When Mg₂OS in #59 is calculated with DFT-r2SCAN, the formation energy from the elements is -2.3 eV per atom.

We ran AMSET without the carriers' screening of phonons (r2SCAN's bands fitted to HSE06's, with spin-orbit coupling) on the barium lanthanum copper telluride BaLaCuTe₃ in #62 and found that its AMSET electron drift mobility at T = 600 K is 15 cm²/Vs, its maximum n-type power factor at 600 K (AMSET) is 3.6 μW/(cm K²), its Seebeck coefficient calculated with AMSET at 600 K and an electron concentration of 10¹⁹ cm⁻³ is -306 μV/K, its peak dimensionless figure of merit for electron carriers at 600 K with an assumed phonon thermal conductivity κ_ph is 0.19, its electron mobility μ_e at 600 K along the second-highest-mobility axis (AMSET) is 10 cm²/Vs and its inverse electron lifetime due to polar phonons in the impurity-free crystal at 600 K is 234.6 per ps.